compound	space group	system	functional	remark	result
Fe₃As₂	P-3m1, #164	-	SevenNet-0 (machine-learned potential)	-	arithmetic mean of the Voigt and Reuss shear moduli 15.58 GPa; polycrystalline Young's modulus (Hill) 44.62 GPa; elastic constant C11 153.8 GPa; elastic constant C12 119.6 GPa; elastic constant C13 81.40 GPa; elastic constant C33 130.6 GPa
Zr₅Co	P4/mmm, #123	+4.5% shear strain between [100] and [001]	r²SCAN	-	mean density of states in a window of roughly ±0.2 eV centred on E_F 1.062 states/eV per atom; strain energy 6.129 meV atom⁻¹; shearing stress 2.088 GPa
Ga3In2P4Sb	Cm	-	r2SCAN+rVV10	-	hole eff. mass (directional harmonic avg.) 0.171 m_0
GaAlB₃N₅	R3m, #160	at 20 GPa	r2SCAN+rVV10	-	calculated direct band gap 3.920 eV
Hg₂ZnSeTe₂	I-4m2, #119	-	PBEsol+D3	without LO-TO splitting	highest-frequency Γ mode without LO–TO splitting 186 1/cm
HfPdCuGe₂	I-4m2, #119	-	r²SCAN	-	ρ_calc 10.29 g/cm³; mean nearest-neighbour distance 2.520 Å; unit-cell edge length a 3.840 Å; lattice parameter c 10.80 Å; Ge-site bond length averaged over the 5 nearest neighbours 2.431 Å
Ti₂GaSb₃	P-4m2, #115	on the lattice of Zr2GaSb3	AM05	-	mean density of states in a window of roughly ±0.2 eV centred on E_F 0.549 states/eV per atom
ordered Sc₀.₇₅Al₀.₂₅N	Pm-3m, #221	+3% biaxial strain in the (001) plane	GGA-PBEsol	-	strain energy 24.39 meV atom⁻¹; mean in-plane stress σ_∥ (positive = tensile) 11.71 GPa
Sc5SbAs4	Immm	-	GGA-PBEsol	-	average volume per atom 20.7 Å3/atom
ZrV₅W₂	I4/mmm, #139	-	HSE	-	calculated E_g 0.00 eV
carbon ditelluride	Ibam, #72	-	PET-OMAD-S+D3(BJ) (machine-learned potential)	doubtful: it relaxed to a cell whose proportions differ from the given one's by over 8%	average volume per atom 25.7 Å3/atom
Zr3Sn	P63/mmc	-	vdW-DF3-opt1	-	mean density of states in a window of roughly ±0.2 eV centred on E_F 0.847 states/eV per atom
VCrIr3Ni3	P-6m2	-	optB88-vdW	-	mean density of states in a window of roughly ±0.2 eV centred on E_F 0.972 states/eV per atom; spin polarization near E_F 25.61 %; maximum site-projected spin moment 1.389 μB
KLi₂As	R3m, #160	-	MS0	doubtful	hole eff. mass (directional harmonic avg.) 0.543 m_0
ordered Mg₀.₃₇₅Hg₀.₁₂₅Zn₀.₅Te	P3m1, #156	-	HSE	-	calculated E_g 1.46 eV
CdSiS₃	R-3, #148	-	r²SCAN	-	formation enthalpy -0.62 eV per atom
AgInGa₄S₄Se₄	P-42m, #111	+1.5% shear strain between [110] and [001]	GGA-PBEsol	without LO-TO splitting	highest-frequency Γ mode without LO–TO splitting 337 1/cm
ordered K₀.₅Na₀.₅TlI₂	P2/m, #10	+3% uniaxial strain along [100], other dimensions held	HSE	-	calculated E_g 3.58 eV
V₂B₃	Cmcm, #63	-2% biaxial strain in the (001) plane	GGA-PBEsol	-	mean density of states in a window of roughly ±0.2 eV centred on E_F 0.373 states/eV per atom; strain energy 14.82 meV atom⁻¹; mean in-plane stress σ_∥ (positive = tensile) -15.22 GPa
BaPb3O4	I4mm	-	r²SCAN	without LO-TO splitting	highest-frequency Γ mode without LO–TO splitting 466 1/cm
ordered AgAuSe₀.₇₅S₀.₂₅	Cm, #8	-	optB86b-vdW	-	CBM effective mass 0.17 m_0
YZr₂	R-3m, #166	-	MACE-MPA-0 (machine-learned potential)	-	formation enthalpy 0.09 eV per atom
CoNi₃Cu₂Sn₂	Fmmm, #69	at 3 GPa	SevenNet-0 (machine-learned potential)	without LO-TO splitting	highest-frequency Γ mode without LO–TO splitting 258 1/cm
LuCd₂	P6/mmm, #191	-	PET-OMAD-S (machine-learned potential)	-	average volume per atom 22.4 Å3/atom